1. GaP (F$\bar{4}$3m, cubic), Mg substituting for Ga at the P core of the Lomer edge dislocation, Burgers vector 1/2⟨110⟩, line along ⟨110⟩, glide plane (001), core structure: 5/7 ring, one defect per 15.4 Å of line: r2SCAN (remark: the crystal between the cell's cores is strongly sheared) d$_{NN}$(Mg), bulk, q = -1 2.46 angstrom, Löwdin charge of Mg in the bulk, charge state -1 1.44 e